Within MACE-MPA-0 (machine-learned potential), Hf2 Ta1 Zr1 (Fm-3m) is found to have a volume of 21 Å³/atom.

Within DFT-PBEsol, Co1 Ir1 Mn1 Pb1 (F-43m) (at 12 GPa) is found to have a density of states within about 0.2 eV of the Fermi level of 0.282 states/eV per atom, a mean Fermi velocity of 6.124 10⁵ m/s, a spin polarisation near the Fermi level of 80.33 % and a largest spin moment on one atom of 3.434 μB.

Within PET-MAD-S 1.6 (machine-learned potential), PdAl (P213) (+2% biaxial strain in the (001) plane) is found to have a lowest optical phonon at the zone centre (negative if imaginary) of 114.1 cm⁻¹.

Cd1 Pb1 S1 Se1 (R3m) was studied in DFT-r2SCAN (remark: without LO-TO splitting), where its highest zone-center phonon frequency equals 230 cm-1.